Calculations on oxygen vacancy with 2 incorporated hydrogen atoms near the interface of amorphous Al₂O₃ on amorphous InGa₃Zn₂O₈ (0.4 Å deep in a-Al₂O₃, measured from interface 2) with HISS (remark: one site in one model; a metastable level in HSE06; includes a wider rearrangement of the stack; the same calculation in HSE06 missed its lab check) yield a transition level above valence band of amorphous InGa3Zn2O8 (+1/0) of 1.54 eV.